1. a-Al₂O₃–Bi₂O₃ (65 mol% Al₂O₃, 35 mol% Bi₂O₃): r2SCAN+rVV10 (remark: a learned potential made the glass) ρ 5.730 g/cc, Young's modulus 95.8 GPa, mean number of nearest neighbours around a cation 4.82, mean bond distance 2.009 angstrom, energy of formation ΔE_f -2.55 eV atom⁻¹
2. a-SiO₂–Al₂O₃–Y₂O₃ (76.5 mol% SiO₂, 13.6 mol% Al₂O₃, 9.9 mol% Y₂O₃): r2SCAN+rVV10 (remark: a learned potential made the glass) ρ 2.917 g/cc, Young's modulus 81.2 GPa, mean number of nearest neighbours around a cation 4.43, mean bond distance 1.820 angstrom, energy of formation ΔE_f -3.15 eV atom⁻¹
3. a-La₂O₃–ZrO₂–Al₂O₃–HfO₂ (22.7 mol% La₂O₃, 41.1 mol% ZrO₂, 19.1 mol% Al₂O₃, 17 mol% HfO₂): r2SCAN+rVV10 (remark: a learned potential made the glass) ρ 5.705 g/cc, Young's modulus 113 GPa, mean number of nearest neighbours around a cation 6.00, mean bond distance 2.204 angstrom, energy of formation ΔE_f -3.61 eV atom⁻¹
4. a-HfO₂–Nb₂O₅–ZrO₂ (52.6 mol% HfO₂, 17 mol% Nb₂O₅, 30.4 mol% ZrO₂): r2SCAN+rVV10 (remark: a learned potential made the glass) ρ 6.976 g/cc, Young's modulus 132 GPa, mean number of nearest neighbours around a cation 6.36, mean bond distance 2.087 angstrom, energy of formation ΔE_f -3.43 eV atom⁻¹
5. a-In₂O₃–SnO₂–ZnO–WO₃ (25.8 mol% In₂O₃, 28.9 mol% SnO₂, 27.7 mol% ZnO, 17.6 mol% WO₃): r2SCAN+rVV10 (remark: a learned potential made the glass) ρ 6.686 g/cc, Young's modulus 98.6 GPa, mean number of nearest neighbours around a cation 5.44, mean bond distance 2.071 angstrom, energy of formation ΔE_f -1.84 eV atom⁻¹
6. amorphous As30Ge24Te46: r2SCAN+rVV10 (remark: a learned potential made the glass) ρ 5.193 g/cc, Young's modulus 22.0 GPa, average CN 2.80, mean bond distance 2.603 angstrom, energy of formation ΔE_f 0.0764 eV atom⁻¹
7. amorphous Sn40In27Zr26W7 oxide: r2SCAN+rVV10 (remark: a learned potential made the glass) ρ 6.421 g/cc, Young's modulus 119 GPa, mean number of nearest neighbours around a cation 6.00, mean bond distance 2.101 angstrom, energy of formation ΔE_f -2.30 eV atom⁻¹
8. a-HfO₂–ZrO₂–SiO₂ (51 mol% HfO₂, 29 mol% ZrO₂, 20 mol% SiO₂): r2SCAN+rVV10 (remark: a learned potential made the glass) ρ 6.792 g/cc, Young's modulus 126 GPa, mean number of nearest neighbours around a cation 5.90, mean bond distance 2.048 angstrom, energy of formation ΔE_f -3.53 eV atom⁻¹
9. a-HfO₂–Ta₂O₅–Al₂O₃ (74.2 mol% HfO₂, 13.8 mol% Ta₂O₅, 11.9 mol% Al₂O₃): r2SCAN+rVV10 (remark: a learned potential made the glass) ρ 8.289 g/cc, Young's modulus 151 GPa, mean number of nearest neighbours around a cation 6.03, mean bond distance 2.041 angstrom, energy of formation ΔE_f -3.47 eV atom⁻¹
10. a-ZnO–Ga₂O₃ (86.4 mol% ZnO, 13.6 mol% Ga₂O₃): r2SCAN+rVV10 (remark: a learned potential made the glass) ρ 5.374 g/cc, Young's modulus 91.5 GPa, mean number of nearest neighbours around a cation 4.18, mean bond distance 1.955 angstrom, energy of formation ΔE_f -1.67 eV atom⁻¹
11. a-Al₂O₃–ZrO₂ (53.8 mol% Al₂O₃, 46.2 mol% ZrO₂): r2SCAN+rVV10 (remark: a learned potential made the glass) ρ 3.937 g/cc, Young's modulus 140 GPa, mean number of nearest neighbours around a cation 5.06, mean bond distance 1.921 angstrom, energy of formation ΔE_f -3.35 eV atom⁻¹
12. a-HfO₂–Y₂O₃ (75 mol% HfO₂, 25 mol% Y₂O₃): r2SCAN+rVV10 (remark: a learned potential made the glass) ρ 7.819 g/cc, Young's modulus 125 GPa, mean number of nearest neighbours around a cation 6.37, mean bond distance 2.185 angstrom, energy of formation ΔE_f -3.79 eV atom⁻¹
13. a-Ge₅Te₈₂Se₁₃ (at.%): r2SCAN+rVV10 (remark: a learned potential made the glass) ρ 5.519 g/cc, Young's modulus 19.0 GPa, average CN 2.30, mean bond distance 2.752 angstrom, energy of formation ΔE_f 0.0884 eV atom⁻¹
14. amorphous Si64Al36 oxynitride with 37% N: a learned potential ρ 2.761 g/cc, atomic density (N) 82.46 atoms/nm³, mean cation co-ordination number 4.088
15. a-HfO₂–Al₂O₃–TiO₂ (51.5 mol% HfO₂, 19.8 mol% Al₂O₃, 28.7 mol% TiO₂): r2SCAN+rVV10 (remark: a learned potential made the glass) ρ 6.344 g/cc, Young's modulus 144 GPa, mean number of nearest neighbours around a cation 5.62, mean bond distance 1.980 angstrom, energy of formation ΔE_f -3.45 eV atom⁻¹
16. amorphous Ti88Hf12 oxide: r2SCAN+rVV10 (remark: a learned potential made the glass) ρ 4.608 g/cc, Young's modulus 129 GPa, mean number of nearest neighbours around a cation 5.75, mean bond distance 1.960 angstrom, energy of formation ΔE_f -3.35 eV atom⁻¹